[DFT (PBEsol)] La3LuCr4C2Si4 (space group Amm2): computed band gap = 0.00 eV
[r2SCAN meta-GGA] RhPd2Cu5 (space group I4/mmm, No. 139), neutral Pd vacancy, 32-atom supercell, referenced to the pure elements: defect formation energy = 1.38 eV
[HSE06+BSE] ZrSeHI (space group R3m, No. 160), two-dimensional (2D) nanosheet, layer count 1: binding energy of the lowest direct exciton = 0.749 eV, energy of the lowest bright exciton = 1.893 eV
[DFT-LDA] orthorhombic beryllium silicon nitride, S incorporated on the N sublattice (site 2 of 2), site fraction 1/32: computed widest gap near the Fermi level = 3.611 eV, computed gap between filled and empty levels = 0.530 eV
[HSE06 hybrid DFT] SrRuP (space group P4/nmm, No. 129), (100) face, t_film = 4.0 Å: density of states within about 0.2 eV of the Fermi level = 0.508 states/eV per atom
[r2SCAN meta-GGA] Sr2ZnGeN (space group P-1, No. 2), neutral Zn vacancy, 30-atom supercell, referenced to the pure elements: defect formation energy = -0.18 eV
[HISS] Cu2CoBr4 (space group I-42m), (101) surface, 9.9 Å film: ionization energy = 7.14 eV
[r2SCAN meta-GGA] In7As3Sb4 (space group C2/m, No. 12), Sn incorporated on the In sublattice (next to 1 As and 5 Sb), site fraction 1/21: lattice constant a = 13.74 Å, lattice constant b = 4.153 Å, lattice constant c = 12.79 Å, mean distance from the doped site to its 6 nearest neighbours = 2.995 Å, change in volume per atom = 0.186 %
[SG4] Ba2Au3Sn4Bi (space group P-4m2): density of states within about 0.4 eV of the Fermi level = 0.386 states/eV per atom
[MACE-MPA-0 (machine-learned potential)] Hf2RhAl3 (space group R-3m, No. 166): shear modulus (Hill average) = 79.38 GPa, Young's modulus (Hill average) = 199.8 GPa, elastic constant C11 = 233.8 GPa, elastic constant C12 = 84.85 GPa, elastic constant C13 = 90.16 GPa, elastic constant C33 = 241.7 GPa
[r2SCAN meta-GGA] Sc9Ni3PtAu5 (space group Cm, No. 8), large pair separation: shortest distance between the two Pt atoms = 4.547 Å
[WC] MnAu4Zn3 (space group P4/mmm, No. 123) (remark: not the ground state): density of states within about 0.4 eV of the Fermi level = 0.322 states/eV per atom, spin polarisation near the Fermi level = -17.73 %, largest spin moment on one atom = 3.984 μB
[r2SCAN meta-GGA] LaN2 (space group C2/c, No. 15): volume = 14.7 Å³/atom
[vdW-DF3-opt1] CsSr2BiO5 (space group Immm, No. 71): computed band gap = 1.23 eV
[r2SCAN meta-GGA] MnFe2Al (space group I4/mmm, No. 139), As incorporated on the Al sublattice, site fraction 1/8 (remark: doubtful: the moment doesn't fit the electron count, so bands are partly filled on this k-mesh): net spin moment of the cell = 1.831 μB, largest spin moment on one atom = 3.212 μB
[PET-MAD-S 1.6 (machine-learned potential)] RhPt5Pd4 (space group P4/mmm, No. 123): volume = 15.0 Å³/atom
[r2SCAN meta-GGA] TiMoC, (110) thin film, ~8 Å thick, outermost Ti replaced by Zr: work function = 2.98 eV
[r2SCAN meta-GGA] ZnW8N9 (space group R3m, No. 160), two dopants in close proximity: interaction energy of the pair (negative for attraction) = 0.482 eV
[r2SCAN meta-GGA] TaNbW6 (space group P4/mmm, No. 123), neutral W vacancy (site 1 of 3), 32-atom supercell: density of states within about 0.4 eV of the Fermi level = 0.567 states/eV per atom
[rev-vdW-DF2] Al3InSe4 (space group Cm, No. 8): hole mass (harmonic mean over directions) = 0.335 m_e, energy of mixing from InSe and AlSe in the P63/mmc structure = 4.520 meV/atom
[r2SCAN meta-GGA] Ag2ZnIn (space group I4/mmm, No. 139): lattice constant a = 4.211 Å, lattice constant c = 8.021 Å
[r2SCAN+rVV10] MnAlF5 (space group Cmcm), Ge substituting for Al, 1 in 6 (remark: doubtful: the run may have ended in a false, metastable or unconverged electronic or spin state): net spin moment of the cell = 31 μB
[r2SCAN+D3(BJ)] Hf2PtS3Se3 (space group Cm, No. 8), two-dimensional (2D) nanosheet, 2 monolayers: computed smallest direct gap = 1.212 eV
[r2SCAN meta-GGA] Nb4InC2P (space group P-6m2, No. 187): volume = 14.8 Å³/atom